We ran PBE0-D3(BJ) on r2SCAN+rVV10 geometries on the reaction Al-N + H2O → Al-OH + H-N of one molecule with one Al-N bond in amorphous Al3O3N (at one 1.82 Å bond picked as typical, with the attacked Al bonded to 2 O and 2 N, and the leaving N to 4 Al at angles of 106°, 115° and 127° to the bond) (remark: not checked against measurements; a learned potential made the glass; other bonds change too; the search is unsure in glasses with a metal) and found that its E(pre-reaction complex) − E(empty glass) − E(free molecule) is 0.32 eV. When the reaction Si-N + NH3 → Si-NH2 + H-N of one molecule with one Si-N bond in hydrogenated amorphous silicon carbonitride (SiCN:H) with 21% H (modelled as Si46N32C26H28) (at one 1.73 Å bond picked as typical, with the attacked Si bonded to 1 H, 2 N and 1 C, and the leaving N to 3 Si at angles of 123° and 126° to the bond) is calculated with r2SCAN+rVV10 (remark: not checked against measurements; the glass is a bond-switching model; other bonds change too; this glass's gap and easiest reactions may be those of defects), the E(pre-reaction complex) − E(empty glass) − E(free molecule) is 1.75 eV. When the reaction Si-O + HCl → Si-Cl + H-O of one molecule with one Si-O bond in Si<sub>32</sub>P<sub>4</sub>O<sub>74</sub> supercell representing PSG with Si/P = 8 (single typical site: bond length 1.62 Å, Si under attack with 4 O neighbors, departing O with 2 Si neighbors and a bond angle of 141°) is calculated with r2SCAN+rVV10 (remark: not checked against measurements; the glass is a bond-switching model), the E(pre-reaction complex) − E(empty glass) − E(free molecule) is 0.09 eV. We ran PBE0-D3(BJ) on r2SCAN+rVV10 geometries on the reaction Si-C + HF → Si-F + H-C of one molecule with one Si-C bond in a-SiC:H with 42 at.% H (modeled as Si<sub>40</sub>C<sub>44</sub>H<sub>60</sub>) (at one 1.91 Å bond picked for a low product, with the attacked Si bonded to 1 H and 3 C, and the leaving C to 1 H and 3 Si at angles of 101°, 103° and 131° to the bond) (remark: not checked against measurements; the glass is a bond-switching model) and found that its E(pre-reaction complex) − E(empty glass) − E(free molecule) is -0.21 eV. When the reaction Si-H + HF → Si-F + H2 of one molecule with one Si-H bond in hydrogenated amorphous silicon nitride (a-SiN:H, 20 at.% H, Si<sub>44</sub>N<sub>62</sub>H<sub>26</sub> supercell) (attack at Si bearing 1 H and 3 N, leaving H attached to 1 Si, at one 1.49 Å bond selected for a low-energy product) is calculated with PBE0-D3(BJ) on r2SCAN+rVV10 geometries (remark: not checked against measurements; the glass is a bond-switching model), the E(pre-reaction complex) − E(empty glass) − E(free molecule) is -0.06 eV. We ran r2SCAN+rVV10 on the reaction Si-CH3 + H2S → Si-SH + CH4 of one molecule with one Si-CH3 bond in hydrogenated amorphous silicon carbonitride (SiCN:H) with 39% H (modelled as Si36N22C28H54) (at one 1.85 Å bond picked as typical, with the attacked Si bonded to 1 H, 2 N and 1 C, and the leaving C to 3 H and 1 Si at angles of 110°, 111° and 111° to the bond) (remark: not checked against measurements; the glass is a bond-switching model) and found that its E(pre-reaction complex) − E(empty glass) − E(free molecule) is -0.46 eV. We ran r2SCAN on r2SCAN+rVV10 geometries on the reaction Si-F + HBr → Si-Br + HF of one molecule with one Si-F bond in fluorinated silica glass (SiOF) at 7 at.% F (simulated as Si<sub>36</sub>F<sub>8</sub>O<sub>68</sub>) (single representative bond, r = 1.58 Å, attacked Si: r(Si-F) = 1.58 Å, r(Si-O) = 1.60/1.60/1.63 Å, leaving F: bound to 1 Si) (remark: not checked against measurements; the glass is a bond-switching model) and found that its E(pre-reaction complex) − E(empty glass) − E(free molecule) is 0.17 eV. When the reaction Si-O + HCl → Si-Cl + H-O of one molecule with one Si-O bond in amorphous silicon oxycarbide with 9% C and no H (modelled as Si42C10O64) (at one 1.65 Å bond picked for a low transition state, with the attacked Si bonded to 3 O and 1 C, and the leaving O to 2 Si at an angle of 92° to the bond) is calculated with PBE0-D3(BJ) on r2SCAN+rVV10 geometries (remark: not checked against measurements; the glass is a bond-switching model), the E(pre-reaction complex) − E(empty glass) − E(free molecule) is -0.54 eV. When the reaction B-C + H2 → B-H + H-C of one molecule with one B-C bond in Si<sub>28</sub>B<sub>24</sub>N<sub>54</sub>C<sub>8</sub>H<sub>10</sub> model of amorphous SiBCN with 8 at.% hydrogen (scissile bond 1.72 Å, one site picked for a low-lying TS, B reaction center bound to 1 N and 2 C, departing C bound to 4 B at 87°, 109° and 119° from the scissile bond) is calculated with PBE0-D3(BJ) on r2SCAN+rVV10 geometries (remark: not checked against measurements; the glass is a bond-switching model; this glass's gap and easiest reactions may be those of defects), the E(pre-reaction complex) − E(empty glass) − E(free molecule) is -0.18 eV. We ran r2SCAN on r2SCAN+rVV10 geometries on the reaction Si-O + NH3 → Si-NH2 + H-O of one molecule with one Si-O bond in a-Si<sub>2</sub>N<sub>2</sub>O (for a single site chosen for its low-energy product, bond length 1.67 Å, the Si under attack bound to 2 O and 2 N and the departing O to 2 Si at 89° to that bond) (remark: not checked against measurements; a learned potential made the glass) and found that its E(pre-reaction complex) − E(empty glass) − E(free molecule) is 0.83 eV. When the reaction Si-OH + HCl → Si-Cl + H2O of one molecule with one Si-OH bond in SiO<sub>2</sub> glass with six Si atoms per OH group (represented by Si<sub>36</sub>O<sub>75</sub>H<sub>6</sub>) (attack at Si in 4-fold O coordination, leaving O attached to 1 H and 1 Si with a bond angle of 125°, at one 1.61 Å bond selected for a low-energy TS) is calculated with rev-vdW-DF2 on r2SCAN+rVV10 geometries (remark: not checked against measurements; the glass is a bond-switching model), the E(pre-reaction complex) − E(empty glass) − E(free molecule) is -0.24 eV. When the reaction Si-N + H2 → Si-H + H-N of one molecule with one Si-N bond in amorphous Si<sub>52</sub>N<sub>56</sub>H<sub>16</sub> (a model of Si-rich SiN:H at 13 at.% H concentration) (at one 1.79 Å bond picked for a low product, with the attacked Si bonded to 3 N and 1 Si, and the leaving N to 3 Si at angles of 111° and 128° to the bond) is calculated with PBE0-D3(BJ) on r2SCAN+rVV10 geometries (remark: not checked against measurements; the glass is a bond-switching model), the E(pre-reaction complex) − E(empty glass) − E(free molecule) is 0.08 eV. When the reaction Ta-O + H2O → Ta-OH + H-O of one molecule with one Ta-O bond in amorphous Ta2O5 (at one 2.07 Å bond picked as typical, with the attacked Ta bonded to 6 O, and the leaving O to 3 Ta at angles of 106° and 106° to the bond) is calculated with r2SCAN on r2SCAN+rVV10 geometries (remark: not checked against measurements; a learned potential made the glass; other bonds change too; the search is unsure in glasses with a metal), the E(pre-reaction complex) − E(empty glass) − E(free molecule) is 0.36 eV. We ran rev-vdW-DF2 on r2SCAN+rVV10 geometries on the reaction B-O + NH3 → B-NH2 + H-O of one molecule with one B-O bond in borosilicate glass (BSG) with 4 B atoms per 15 Si atoms (Si<sub>30</sub>B<sub>8</sub>O<sub>72</sub> cell) (at a single typical bond 1.36 Å long, where the attacked boron has 3 B–O bonds and the leaving oxygen has 1 O–B and 1 O–Si bonds 143° apart) (remark: not checked against measurements; the glass is a bond-switching model) and found that its E(pre-reaction complex) − E(empty glass) − E(free molecule) is -0.85 eV. When the reaction Si-O + NH3 → Si-NH2 + H-O of one molecule with one Si-O bond in a-SiO<sub>2</sub> (single 1.63 Å bond picked for low TS energy, attacked Si 4-fold coordinated by O, leaving O 2-fold coordinated by Si, bond angle at that O 143°) is calculated with r2SCAN on r2SCAN+rVV10 geometries (remark: not checked against measurements; a learned potential made the glass; other bonds change too), the E(pre-reaction complex) − E(empty glass) − E(free molecule) is -0.39 eV. We ran r2SCAN+rVV10 on the reaction B-O + HCl → B-Cl + H-O of one molecule with one B-O bond in BPSG with an atomic ratio B:P:Si = 3:2:14 (modeled as Si<sub>28</sub>B<sub>6</sub>P<sub>4</sub>O<sub>75</sub>) (breaking one 1.35 Å bond picked to give a low-energy product, where the target B has 3 bonds to O and the outgoing O has 1 to B and 1 to Si, meeting at 134°) (remark: not checked against measurements; the glass is a bond-switching model) and found that its E(pre-reaction complex) − E(empty glass) − E(free molecule) is -0.06 eV. When the reaction Si-O + H2O → Si-OH + H-O of one molecule with one Si-O bond in amorphous ZrSiO4 (at one 1.67 Å bond picked as typical, with the attacked Si bonded to 4 O, and the leaving O to 1 Si and 2 Zr at angles of 126° and 129° to the bond) is calculated with r2SCAN+rVV10 (remark: not checked against measurements; a learned potential made the glass; other bonds change too; the search is unsure in glasses with a metal), the E(pre-reaction complex) − E(empty glass) − E(free molecule) is -1.15 eV. When the reaction Si-N + H2O → Si-OH + H-N of one molecule with one Si-N bond in Si<sub>40</sub>O<sub>40</sub>N<sub>18</sub>C<sub>10</sub>H<sub>14</sub> model of amorphous SiOCN with 11 at.% hydrogen (reaction at one 1.75 Å bond selected for a low product state, where the attacked Si has 2 O and 2 N ligands and the departing N binds 3 Si at 125° and 126° to that bond) is calculated with r2SCAN on r2SCAN+rVV10 geometries (remark: not checked against measurements; the glass is a bond-switching model), the E(pre-reaction complex) − E(empty glass) − E(free molecule) is -0.50 eV. When the reaction Si-O + HCl → Si-Cl + H-O of one molecule with one Si-O bond in low-k organosilicate glass (SiCOH) with a 2:3 CH3:Si ratio (Si<sub>27</sub>C<sub>18</sub>O<sub>45</sub>H<sub>54</sub> supercell) (single typical site: bond length 1.62 Å, Si under attack with 4 O neighbors, departing O with 2 Si neighbors and a bond angle of 145°) is calculated with r2SCAN+rVV10 (remark: not checked against measurements; the glass is a bond-switching model), the E(pre-reaction complex) − E(empty glass) − E(free molecule) is -0.40 eV. When the reaction Al-O + H2 → Al-H + H-O of one molecule with one Al-O bond in a-Al<sub>2</sub>O<sub>3</sub> (at a typical 1.79 Å bond making Al–O–Al angles of 121° and 129°, target Al bonded to 5 O, leaving O to 3 Al) is calculated with rev-vdW-DF2 on r2SCAN+rVV10 geometries (remark: not checked against measurements; a learned potential made the glass; the search is unsure in glasses with a metal), the E(pre-reaction complex) − E(empty glass) − E(free molecule) is 1.06 eV. When the reaction Si-O + H2O → Si-OH + H-O of one molecule with one Si-O bond in Si<sub>30</sub>C<sub>10</sub>O<sub>55</sub>H<sub>30</sub> model of organosilicate glass (SiCOH) with a methyl-to-silicon ratio of 1:3 (single typical site: bond length 1.6 Å, Si under attack with 4 O neighbors, departing O with 2 Si neighbors and a bond angle of 145°) is calculated with r2SCAN+rVV10 (remark: not checked against measurements; the glass is a bond-switching model), the E(pre-reaction complex) − E(empty glass) − E(free molecule) is -0.37 eV. When the reaction Si-C + NH3 → Si-NH2 + H-C of one molecule with one Si-C bond in organosilicate glass (SiCOH) with CH2 as a quarter of its bridges (modelled as Si32C16O48H32) (at one 1.85 Å bond picked as typical, with the attacked Si bonded to 2 O and 2 C, and the leaving C to 2 H and 2 Si at angles of 110°, 110° and 111° to the bond) is calculated with r2SCAN+rVV10 (remark: not checked against measurements; the glass is a bond-switching model), the E(pre-reaction complex) − E(empty glass) − E(free molecule) is -0.51 eV. We ran PBE0-D3(BJ) on r2SCAN+rVV10 geometries on the reaction Si-Si + H2O → Si-OH + H-Si of one molecule with one Si-Si bond in hydrogenated a-Si containing 10 atomic percent hydrogen (represented by H<sub>12</sub>Si<sub>108</sub>) (scission of a representative 2.37 Å Si–Si bond, attacked end attached to 4 Si, leaving end to 4 Si at 90°, 96° and 116° relative to the scissile bond) (remark: not checked against measurements; a learned potential made the glass; some cells of the glass have a lower form) and found that its E(pre-reaction complex) − E(empty glass) − E(free molecule) is 1.31 eV. When the reaction As-Se + H2O → As-OH + H-Se of one molecule with one As-Se bond in a-As<sub>2</sub>Se<sub>3</sub> (attack at As 3-fold coordinated by Se, leaving Se 2-fold coordinated by As with a 86° bond angle, one 2.4 Å bond chosen for low TS and product energies) is calculated with r2SCAN+rVV10 (remark: not checked against measurements; a learned potential made the glass), the E(pre-reaction complex) − E(empty glass) − E(free molecule) is 0.68 eV.